Simulation summary

1. PtGe2O6 (P42/mnm), pair: Ge Pt: a learned potential, in random cells that it relaxed and DFT didn't ordering energy by a learned potential, in cells that it relaxed and DFT didn't 14 meV per atom
2. CaCuPt2O6 (Cmmm, #65), pair: Ca Cu: a learned potential, in random cells that it relaxed and DFT didn't ordering energy by a learned potential, in cells that it relaxed and DFT didn't 114 meV per atom